crystal, space group, system, theory, theoretical largest gap near EF [eV], theoretical gap between the highest occupied and lowest unoccupied levels [eV]
Cd5S4Se, R-3m, "neutral S vacancy (site 1 of 2), 30-atom cell", HSE06, 0.256, 0.000
MgCN2, R-3m, "Pb substitutional on Mg, 12.5% Pb", rev-vdW-DF2, 2.815, 2.815
LaYO3, R-3, -, DD-RSH-CAM, 6.603, 6.603
K3NbSeTe3, R3m, "neutral missing K atom, 32-atom cell", vdW-DF3-opt1, 1.075, 0.000